Q: What does HSE06 hybrid DFT give for VGd$_{2}$O$_{2}$Se$_{2}$ (R-3m)?
A: The calculated direct band gap is 2.79 eV and the calculated E$_{g}$ (with SOC) is 2.59 eV.

Task: estimate the r2SCAN meta-GGA result for a (0 0 1) slab of IrRhRuMgGeSi (Pnma).
Answer: specific surface energy 0.86 J/m²